{"formula": "m-HfO2", "case": "Cu-Sc pair (Cu_i–Sc_Hf), defect charge of +2", "xc": "r2SCAN meta-GGA", "Bader charge of Hf (one atom 3.1 Å from the defect's centre) [e]": 2.67, "Bader charge of O (one atom 3.2 Å from the defect's centre) [e]": -1.34, "Bader charge of Hf (one atom 3.4 Å from the defect's centre) [e]": 2.67, "Bader charge of O (one atom 3.6 Å from the defect's centre) [e]": -1.36, "Bader charge of Hf (one atom 3.9 Å from the defect's centre) [e]": 2.61, "Bader charge of O (one atom 4.1 Å from the defect's centre) [e]": -1.36}